{"formula": "Cu0.75Mg0.25WO4", "sg": "#13", "case": "random solid solution", "xc": "DFT-r2SCAN", "remark": "The cell didn't keep the structure that is given, since it was strained by 6%, so its values are those of a distorted form", "mean sizes of spin moments in atomic spheres (Cu) [μB]": 0.69}
{"formula": "cubic ZrO2", "sg": "Fm-3m", "case": "neutral O vacancy, O-rich", "xc": "DFT-r2SCAN", "unrelaxed formation energy [eV]": 6.36, "change of net moment [μB]": 0.0}
{"formula": "Zr2NiP1.5As0.5", "sg": "#194", "case": "random solid solution", "xc": "DFT-r2SCAN", "volume [Å³ per atom]": 16.4}
{"formula": "Ru4Si3", "sg": "Pnma", "case": "(100) surface, ending in Ru (out of Ru3Si) over Ru (out of Ru3Si), Si, half a plane of Ru2Si2, Ru2Si (out of Ru3Si), Ru2Si (out of Ru3Si) and Si", "xc": "DFT-r2SCAN", "tensile surface stress averaged over directions [N/m]": 2.8}
{"formula": "La2ZnPtO6", "sg": "P21/c", "case": "Zn vacancy", "xc": "r²SCAN with HSE06 band edges", "remark": "further charges may be stable", "transition level above valence band (-1/-2) [eV]": 0.58, "transition level below conduction band (-1/-2) [eV]": 2.77}
{"formula": "weberite-type La3TaO7(011) surface", "case": "top layer O, then 2 O, from the bulk band edges", "xc": "DFT-r2SCAN", "electron affinity [eV]": 1.78}
{"formula": "Ca2TiSnSi2O10", "sg": "P-1", "case": "La on Ca's site", "xc": "DFT-HSE06", "remark": "further charges may be stable", "transition level above valence band (+1/0) [eV]": 3.99, "transition level below conduction band (+1/0) [eV]": 1.05}
{"formula": "Y2CdGe2", "sg": "P4/mbm", "case": "(110) surface, ending in Ge over Y2Ge2", "xc": "DFT-r2SCAN", "work function [eV]": 4.31}
{"formula": "SrBe13", "sg": "Fm-3c", "case": "(111) surface, ending in 3 Be over Sr", "xc": "DFT-r2SCAN", "work function [eV]": 3.50}
{"formula": "CdTe", "sg": "#181", "case": "tellurium antisite on the cadmium site", "xc": "DFT-HSE06", "transition level above valence band (+2/+1) [eV]": 0.15, "transition level below conduction band (+2/+1) [eV]": 0.77, "transition level above valence band (+1/0) [eV]": 0.39, "transition level below conduction band (+1/0) [eV]": 0.53}
{"formula": "defect chalcopyrite ZnGa2Se4", "sg": "#82", "case": "vacant gallium site, 2b site (0, 0, 0.5), under growth conditions most favorable to the defect", "xc": "r²SCAN with HSE06 band edges", "remark": "further charges may be stable", "formation energy with Fermi level in mid gap [eV]": 2.07}
{"formula": "TiVP(001) surface", "sg": "#62", "case": "top layer Ti, then P", "xc": "DFT-r2SCAN", "work function [eV]": 4.12}